DFT results

[PBEsol] La2Y4Li5Ag [I4/mmm]: electronic density of states near the Fermi level (within about 0.4 eV) = 1.193 states/eV per atom
[PBEsol] La₁₂PdAuIn₄ [P6̄2m, no. 189], (0001) in-plane biaxial strain of -0.75%: electronic density of states near the Fermi level (within about 0.4 eV) = 1.198 states/eV per atom, strain energy per atom = 0.528 meV per atom, mean biaxial stress (tension positive) = -0.416 GPa
[mBEEF] TaCu₆Al₅ [Cmmm, no. 65], (001) in-plane biaxial strain of +0.8%: electronic density of states near the Fermi level (within about 0.4 eV) = 0.387 states/eV per atom
[r2SCAN] Ni₅Al₆ [Immm, no. 71]: electronic density of states near the Fermi level (within about 0.4 eV) = 0.391 states/eV per atom, G_Hill = 81.90 GPa, aggregate Young's modulus Y (VRH) = 209.5 GPa, VRH Poisson's ratio = 0.279, vL (polycrystal) = 6.976 km s⁻¹, transverse wave speed cT in a polycrystalline solid = 3.861 km s⁻¹
[HISS] RuCoNi₂Si₈ [R3̄m, no. 166], pressurized to 12 GPa: electronic density of states near the Fermi level (within about 0.4 eV) = 0.179 states/eV per atom
[PBEsol] NiRh2S4 [Fd-3m]: electronic density of states near the Fermi level (within about 0.4 eV) = 0.586 states/eV per atom
[PBEsol] HfZr₅C₆ [C2/m, no. 12], (100) in-plane biaxial strain of +0.75%: electronic density of states near the Fermi level (within about 0.4 eV) = 0.161 states/eV per atom, strain energy per atom = 1.950 meV per atom, mean biaxial stress (tension positive) = 3.692 GPa
[AM05] Y₅ScNi₂Zn₄ [C2/m, no. 12]: electronic density of states near the Fermi level (within about 0.4 eV) = 0.736 states/eV per atom
[rVV10] VSn2PtSe8 [P3m1], +0.8% uniaxial strain along [0001]: electronic density of states near the Fermi level (within about 0.4 eV) = 0.378 states/eV per atom, spin polarization near the Fermi level = 57.11 %, maximum site-projected spin moment = 1.522 μB
[rMS-RPBEl] ordered InGaSn₀.₅Ge₀.₅Se₃ [Amm2, no. 38]: electronic density of states near the Fermi level (within about 0.4 eV) = 0.359 states/eV per atom
[r2SCAN] Au₃InSb₂ [Cmcm, no. 63], ε = +2% along [100], all other strain components zero: electronic density of states near the Fermi level (within about 0.4 eV) = 0.360 states/eV per atom, strain energy per atom = 2.863 meV per atom, stress along the uniaxial loading direction (positive for tension) = 1.956 GPa
[vdW-DF-cx] ZrPd₂Si₃ [I4/mmm, no. 139]: electronic density of states near the Fermi level (within about 0.4 eV) = 0.352 states/eV per atom
[PBEsol] Ge₇Si₆C₃ [R3m, no. 160], pressurized to 12 GPa: electronic density of states near the Fermi level (within about 0.4 eV) = 0.179 states/eV per atom
[rev-vdW-DF2] TiMoSeTe3 [P-6m2], on the lattice of NbMoSeTe3: electronic density of states near the Fermi level (within about 0.4 eV) = 0.531 states/eV per atom
[r2SCAN-L] ordered W₀.₅Mo₀.₅VSe₄ [Cm, no. 8], (100) in-plane biaxial strain of -0.8%: electronic density of states near the Fermi level (within about 0.4 eV) = 0.409 states/eV per atom
[MS-PBEl] TiMn2Pt [P4/mmm], spins up-up-down-down: electronic density of states near the Fermi level (within about 0.4 eV) = 1.037 states/eV per atom, maximum site-projected spin moment = 3.226 μB